Simulation summary

With r2SCAN, we obtain for PaCAs (#129) a net spin moment of 0.00 Bohr magnetons per atom.

With r2SCAN, we obtain for UIrGe (#189) an enthalpy of formation of -0.63 eV/atom.

With PBE, we obtain for TbMg₇ (#229) a density ρ of 2.80 g cm⁻³, an energy relative to the most stable decomposition products of 40 meV/atom and a DOS at E_F of 0.57 per eV per atom.

With r²SCAN+rVV10, we obtain for Tl2ReF6 (Fm-3m) a highest magnetic moment on any atom of 1.46 μ_B, a saturation magnetization of 0.00 T and an energy of the lowest non-ferromagnetic order relative to the ferromagnetic state of -1 meV per magnetic atom.

Calculations on MnFe₄F₁₅ (#5) with r²SCAN+U yield a current spin polarization along the optimal direction of 0.0 %, a maximum altermagnetic spin splitting of 0.00 eV, an average altermagnetic spin splitting of 0.000 eV and an energy of the lowest non-altermagnetic order relative to the lowest altermagnetic order of -8.2 meV per magnetic atom.

Calculations on Li₄Ni₃GaGe₂ (#160) with r2SCAN yield a density ρ of 5.78 g cm⁻³, a crystal binding energy relative to isolated atoms of 3.42 eV/atom and a DOS at E_F of 0.401 per eV per atom.

Calculations on MnRh (Pm-3m) with r²SCAN+rVV10 yield an enthalpy of formation of -0.42 eV/atom.

With r2SCAN, we obtain for TiNiGa (#189) a highest magnetic moment on any atom of 0.16 μ_B, a saturation magnetization of 0.09 T, a Fermi-level spin polarization magnitude of 51 % and an energy of the lowest non-ferromagnetic order relative to the ferromagnetic state of 2 meV per magnetic atom.

With PBE, we obtain for NbSe₂Cl₂ (#12) an enthalpy of formation of -0.97 eV/atom.

With r²SCAN+U, we obtain for SrCoSi₂O₆ (#15) a net spin moment of 0.00 Bohr magnetons per atom.

Calculations on NaMgF₃ (#204) with HSE06 yield a calculated direct band gap of 9.08 eV.

Calculations on LuHfO₂N (#11) with HSE06 yield a calculated direct band gap of 4.58 eV and a density ρ of 10.46 g cm⁻³.

With r²SCANh, we obtain for calcite-type InBO₃ a net spin moment of 0.00 Bohr magnetons per atom.

Calculations on GdAl₂Si₂ (#164) with r2SCAN (remark: the magnetic order is undecided) yield a highest magnetic moment on any atom of 7.10 μ_B, a saturation magnetization of 0.83 T, a Fermi-level spin polarization magnitude of 18 % and an energy of the lowest non-ferromagnetic order relative to the ferromagnetic state of 1 meV per magnetic atom.

Calculations on Mg₃Rh (#2) with PBEsol yield a net spin moment of 0.00 Bohr magnetons per atom.

Calculations on Lu₂CuMnO₅ (#31) with r2SCAN yield a calculated band gap of 0.93 eV.

Calculations on IrPS (#29) (species: O2, start: crystal) with r2SCAN yield an energy release (−ΔE) on reactive uptake of O₂ of 4.48 eV per molecule and a relative mass taken up as O₂ in the first step of 15.7 %.

With r²SCAN+U, we obtain for YMo(BO₃)₂ (#148) an enthalpy of formation of -2.91 eV/atom.

Calculations on MoBr2F (Immm) with r²SCAN+rVV10 yield a highest magnetic moment on any atom of 1.66 μ_B and a saturation magnetization of 0.36 T.

Calculations on Mn₃CoP₄ (#6) with r2SCAN yield a net spin moment of 0.00 Bohr magnetons per atom.

With r²SCAN+rVV10, we obtain for Rb₄BiSbCl₁₂ (#148) an enthalpy of formation of -1.67 eV/atom.

Calculations on Na₈Se₃S (#166) with HSE06 yield a calculated direct band gap of 3.04 eV.

Calculations on K₃Bi₂Br₉ (#150) with r²SCAN+rVV10 yield a calculated band gap of 3.06 eV.

Calculations on ErScIr₄Si₄ (#99) with PBE yield an average volume per atom of 16.4 Å³ per atom.

With DD-r²SCANH with spin-orbit coupling, we obtain for KCuO2 (Cmcm) an E_g^dir − E_g (DD-r2SCANH) of 0.37 eV.

With HSE06 with spin-orbit coupling, we obtain for rock-salt KBr a HSE06 VBM valley splitting of 0.000 meV and an offset of the smallest direct gap above the band gap from the HSE06 hybrid functional with spin-orbit interaction of 0.00 eV.

Calculations on Li₂Mg(CO₃)₂ (#2) with an optimally tuned hybrid (PBE-based) yield a calculated difference between the minimum direct gap and the fundamental gap with the optimally tuned hybrid functional of 0.34 eV, a tuned fraction of short-range exact exchange of 37.3 % and a spread Ω of the Wannier function used in the optimal tuning of 1.52 Å².

Calculations on Y₂Pt₃Si (#11) with r2SCAN yield a density ρ of 11.39 g cm⁻³, an energy relative to the most stable decomposition products of 50 meV/atom, a crystal binding energy relative to isolated atoms of 6.24 eV/atom and a DOS at E_F of 0.40 per eV per atom.

With HSEsol, we obtain for RbAgPdCl6 (R3) an enthalpy of formation of -0.85 eV/atom.

With r²SCAN+rVV10, we obtain for Pb₂CdCl₆ (#26) a calculated band gap of 3.02 eV.

With r2SCAN, we obtain for Fe₆Ge₂B (#189) a highest magnetic moment on any atom of 2.51 μ_B, a saturation magnetization of 1.56 T, a Fermi-level spin polarization magnitude of 72 % and an energy of the lowest non-ferromagnetic order relative to the ferromagnetic state of 38 meV per magnetic atom.

With r2SCAN, we obtain for NbCoRhAl (#216) a highest magnetic moment on any atom of 1.66 μ_B, a saturation magnetization of 0.41 T, a Fermi-level spin polarization magnitude of 99 % and an energy of the lowest non-ferromagnetic order relative to the ferromagnetic state of 28 meV per magnetic atom.